DFT results

| Crystal | Space group | Method | Result |
|---|---|---|---|
| C$_{22}$H$_{20}$B$_{2}$F$_{8}$N$_{4}$ | P$\bar{1}$ | r²SCAN+rVV10 | hole mass (at 3° from [1−11]) 1.6 m_e; hole mass (at 22° from [110]) 2.3 m_e; hole mass (at 20° from [1−1−1]) 33 m_e |
| VTl$_{2}$CsSe$_{4}$ | I$\bar{4}$2m | r²SCAN+rVV10 | electron mass (in the ab plane) 1.6 m_e; electron mass (along c) 9.4 m_e |